Computed values

HfO2/SiO2 dielectric stack on the (001) surface of Si0.75Ge0.25 constrained in plane to the Si lattice constant, added O atom (bonded to 1 H at 0.96 Å and 1 Si at 1.67 Å with an angle of 114°; 0.1 Å into the amorphous SiO2 from the Si0.75Ge0.25/SiO2 interface at the channel's upper face) at an O vacancy with added H and OH (charge 0; 0.2 Å into the amorphous SiO2 from the Si0.75Ge0.25/SiO2 interface at the channel's upper face) in a stack | HSE06 ΔSCF (remark: atoms' shifts narrowly missed their lab check; one small model of the interface; the alloy is an ordered stand-in) | O 1s XPS chemical shift from the mean line inside the amorphous SiO2 on the top face of the channel in the defect-free stack -0.02 eV
wurtzite ZnO (space group P63mc), Cu on Zn's site next to Mg on Zn's site, charge +1, spin 1, about C1 symmetry, nucleus: Mg with 4 O at 1.95 to 1.97 Å, part of the defect, 3.29 Å from the atom with the most spin | hybrid DFT (HSE06) (remark: the isotropic part lacks core polarization) | principal value of A(²⁵Mg) with the lowest magnitude 0.17 MHz | ²⁵Mg principal hyperfine coupling constant of intermediate magnitude 0.49 MHz | largest-magnitude ²⁵Mg A-tensor eigenvalue 0.50 MHz
In0.5Ga0.5As (110) surface, bare before adsorption, with 16.5 × 10¹⁴ Cl atoms/cm² adsorbed, reaction Cl(g) → Cl(surface), A = 1.46 nm² per surface cell | HSE06//r2SCAN+rVV10 (remark: r2SCAN+rVV10 missed its lab check on metals; a rebuilt layer, which a real surface needn't reach; the alloy is an ordered stand-in) | mean reaction energy between zero coverage and this coverage -2.63 eV
hydrogen-terminated germanium (110) with one Ge-H bond per top-layer atom, etch step (*Ge)(*GeH)2GeF + F2(g) → (*Ge)(*GeH)GeF2 + *GeHF (F2 breaking the Ge-Ge chain bond), 1.36 nm² slab model | r2SCAN+rVV10 (remark: the molecule's second half may instead land elsewhere or escape) | ΔZPE of reaction, from isolated reactants to product 0.06 eV